Within r2SCAN, amorphous cobalt-phosphorus (77 at.% Co and 23 at.% P) (remark: a learned potential made the glass) is found to have a harmonic lattice specific heat CV at 500 K of 0.456 kJ/(kg K) and a harmonic lattice specific heat CV at 600 K of 0.462 kJ/(kg K).
amorphous gallium-tellurium (11 at.% Ga and 89 at.% Te) was studied in r²SCAN+rVV10 (remark: a learned potential made the glass), where its harmonic lattice specific heat CV at 100 K equals 0.172 kJ/(kg K), its harmonic lattice specific heat CV at 150 K equals 0.188 kJ/(kg K), its harmonic lattice specific heat CV at 200 K equals 0.196 kJ/(kg K), its harmonic lattice specific heat CV at 250 K equals 0.199 kJ/(kg K), its harmonic lattice specific heat CV at 300 K equals 0.201 kJ/(kg K) and its harmonic lattice specific heat CV at 400 K equals 0.203 kJ/(kg K).
Within r2SCAN, amorphous tungsten-nickel (64 at.% W and 36 at.% Ni) (remark: a learned potential made the glass; some cells are partly ordered) is found to have a harmonic lattice specific heat CV at 100 K of 0.118 kJ/(kg K), a harmonic lattice specific heat CV at 150 K of 0.146 kJ/(kg K), a harmonic lattice specific heat CV at 200 K of 0.159 kJ/(kg K), a harmonic lattice specific heat CV at 250 K of 0.166 kJ/(kg K), a harmonic lattice specific heat CV at 300 K of 0.170 kJ/(kg K) and a harmonic lattice specific heat CV at 400 K of 0.174 kJ/(kg K).
amorphous Hf-Mg-Nb-Al-O (cation ratio Hf:Mg:Nb:Al = 64:19:10:7) was studied in r²SCAN+rVV10 (remark: a learned potential made the glass), where its harmonic lattice specific heat CV at 500 K equals 0.393 kJ/(kg K) and its harmonic lattice specific heat CV at 600 K equals 0.406 kJ/(kg K).
Within r²SCAN+rVV10, amorphous Si32Te63Se5 (remark: a learned potential made the glass) is found to have a harmonic lattice specific heat CV at 500 K of 0.259 kJ/(kg K) and a harmonic lattice specific heat CV at 600 K of 0.262 kJ/(kg K).
Within r²SCAN+rVV10, amorphous IGZO (Ga:In:Zn = 55:23:22) (remark: a learned potential made the glass) is found to have a harmonic lattice specific heat CV at 100 K of 0.199 kJ/(kg K), a harmonic lattice specific heat CV at 150 K of 0.290 kJ/(kg K), a harmonic lattice specific heat CV at 200 K of 0.359 kJ/(kg K), a harmonic lattice specific heat CV at 250 K of 0.411 kJ/(kg K), a harmonic lattice specific heat CV at 300 K of 0.450 kJ/(kg K) and a harmonic lattice specific heat CV at 400 K of 0.499 kJ/(kg K).
amorphous Hf₂₆.₁Lu₁₄.₇O₂₉.₆N₂₉.₆ was studied in r²SCAN+rVV10 (remark: a learned potential made the glass), where its harmonic lattice specific heat CV at 100 K equals 0.112 kJ/(kg K), its harmonic lattice specific heat CV at 150 K equals 0.158 kJ/(kg K), its harmonic lattice specific heat CV at 200 K equals 0.193 kJ/(kg K), its harmonic lattice specific heat CV at 250 K equals 0.220 kJ/(kg K), its harmonic lattice specific heat CV at 300 K equals 0.239 kJ/(kg K) and its harmonic lattice specific heat CV at 400 K equals 0.264 kJ/(kg K).
amorphous Al-Si-La-O (cation ratio Al:Si:La = 37:34:29) was studied in r²SCAN+rVV10 (remark: a learned potential made the glass), where its harmonic lattice specific heat CV at 500 K equals 0.646 kJ/(kg K) and its harmonic lattice specific heat CV at 600 K equals 0.678 kJ/(kg K).
Within r²SCAN+rVV10, amorphous ITZO (Zn:Sn:In = 58:26:16) (remark: a learned potential made the glass) is found to have a harmonic lattice specific heat CV at 100 K of 0.195 kJ/(kg K), a harmonic lattice specific heat CV at 150 K of 0.280 kJ/(kg K), a harmonic lattice specific heat CV at 200 K of 0.345 kJ/(kg K), a harmonic lattice specific heat CV at 250 K of 0.391 kJ/(kg K), a harmonic lattice specific heat CV at 300 K of 0.425 kJ/(kg K) and a harmonic lattice specific heat CV at 400 K of 0.466 kJ/(kg K).
Within r²SCAN+rVV10, amorphous Zr-Bi-O (cation ratio Zr:Bi = 51:49) (remark: a learned potential made the glass) is found to have a harmonic lattice specific heat CV at 500 K of 0.355 kJ/(kg K) and a harmonic lattice specific heat CV at 600 K of 0.365 kJ/(kg K).
amorphous indium-arsenic-selenium (17 at.% In, 29 at.% As and 54 at.% Se) was studied in r²SCAN+rVV10 (remark: a learned potential made the glass), where its harmonic lattice specific heat CV at 500 K equals 0.292 kJ/(kg K) and its harmonic lattice specific heat CV at 600 K equals 0.294 kJ/(kg K).
amorphous Si47Al29Li17Ba7 oxide was studied in r²SCAN+rVV10 (remark: a learned potential made the glass), where its harmonic lattice specific heat CV at 100 K equals 0.260 kJ/(kg K), its harmonic lattice specific heat CV at 150 K equals 0.407 kJ/(kg K), its harmonic lattice specific heat CV at 200 K equals 0.530 kJ/(kg K), its harmonic lattice specific heat CV at 250 K equals 0.630 kJ/(kg K), its harmonic lattice specific heat CV at 300 K equals 0.712 kJ/(kg K) and its harmonic lattice specific heat CV at 400 K equals 0.832 kJ/(kg K).
Within r²SCAN+rVV10, amorphous germanium-tellurium-selenium (44 at.% Ge, 28 at.% Te and 28 at.% Se) (remark: a learned potential made the glass) is found to have a harmonic lattice specific heat CV at 100 K of 0.207 kJ/(kg K), a harmonic lattice specific heat CV at 150 K of 0.240 kJ/(kg K), a harmonic lattice specific heat CV at 200 K of 0.255 kJ/(kg K), a harmonic lattice specific heat CV at 250 K of 0.262 kJ/(kg K), a harmonic lattice specific heat CV at 300 K of 0.267 kJ/(kg K) and a harmonic lattice specific heat CV at 400 K of 0.272 kJ/(kg K).
Within r²SCAN+rVV10, amorphous gallium-germanium-antimony-selenium (13 at.% Ga, 23 at.% Ge, 23 at.% Sb and 41 at.% Se) (remark: a learned potential made the glass) is found to have a harmonic lattice specific heat CV at 500 K of 0.285 kJ/(kg K) and a harmonic lattice specific heat CV at 600 K of 0.286 kJ/(kg K).
Within r2SCAN, amorphous Ni₃B₂ (remark: a learned potential made the glass) is found to have a harmonic lattice specific heat CV at 500 K of 0.576 kJ/(kg K) and a harmonic lattice specific heat CV at 600 K of 0.591 kJ/(kg K).
amorphous (B₀.₅₈Al₀.₄₂)₂O₃ was studied in r²SCAN+rVV10 (remark: a learned potential made the glass), where its harmonic lattice specific heat CV at 500 K equals 1.13 kJ/(kg K) and its harmonic lattice specific heat CV at 600 K equals 1.21 kJ/(kg K).
amorphous C:H (43 at.% H, 1.825 g/cm3) was studied in r²SCAN+rVV10 (remark: a learned potential made the glass), where its harmonic lattice specific heat CV at 500 K equals 1.71 kJ/(kg K) and its harmonic lattice specific heat CV at 600 K equals 1.97 kJ/(kg K).
amorphous antimony-selenium (26 at.% Sb and 74 at.% Se) was studied in r²SCAN+rVV10 (remark: a learned potential made the glass), where its harmonic lattice specific heat CV at 500 K equals 0.273 kJ/(kg K) and its harmonic lattice specific heat CV at 600 K equals 0.274 kJ/(kg K).
amorphous Ta57La43 oxide was studied in r²SCAN+rVV10 (remark: a learned potential made the glass), where its harmonic lattice specific heat CV at 100 K equals 0.142 kJ/(kg K), its harmonic lattice specific heat CV at 150 K equals 0.201 kJ/(kg K), its harmonic lattice specific heat CV at 200 K equals 0.245 kJ/(kg K), its harmonic lattice specific heat CV at 250 K equals 0.278 kJ/(kg K), its harmonic lattice specific heat CV at 300 K equals 0.302 kJ/(kg K) and its harmonic lattice specific heat CV at 400 K equals 0.333 kJ/(kg K).
Within r²SCAN+rVV10, amorphous Al₃NO₃ (remark: a learned potential made the glass) is found to have a harmonic lattice specific heat CV at 500 K of 1.01 kJ/(kg K) and a harmonic lattice specific heat CV at 600 K of 1.07 kJ/(kg K).
amorphous antimony-tellurium-selenium (9 at.% Sb, 54 at.% Te and 37 at.% Se) was studied in r²SCAN+rVV10 (remark: a learned potential made the glass), where its harmonic lattice specific heat CV at 500 K equals 0.226 kJ/(kg K) and its harmonic lattice specific heat CV at 600 K equals 0.227 kJ/(kg K).
Within r²SCAN+rVV10, amorphous Si79N14H7 at 2.344 g/cm³ (remark: a learned potential made the glass) is found to have a harmonic lattice specific heat CV at 500 K of 0.891 kJ/(kg K) and a harmonic lattice specific heat CV at 600 K of 0.925 kJ/(kg K).
amorphous IGTO (Sn:In:Ga = 62:21:17) was studied in r²SCAN+rVV10 (remark: a learned potential made the glass), where its harmonic lattice specific heat CV at 500 K equals 0.452 kJ/(kg K) and its harmonic lattice specific heat CV at 600 K equals 0.468 kJ/(kg K).
amorphous germanium-arsenic-selenium (15 at.% Ge, 18 at.% As and 67 at.% Se) was studied in r²SCAN+rVV10 (remark: a learned potential made the glass), where its harmonic lattice specific heat CV at 100 K equals 0.220 kJ/(kg K), its harmonic lattice specific heat CV at 150 K equals 0.264 kJ/(kg K), its harmonic lattice specific heat CV at 200 K equals 0.286 kJ/(kg K), its harmonic lattice specific heat CV at 250 K equals 0.298 kJ/(kg K), its harmonic lattice specific heat CV at 300 K equals 0.305 kJ/(kg K) and its harmonic lattice specific heat CV at 400 K equals 0.312 kJ/(kg K).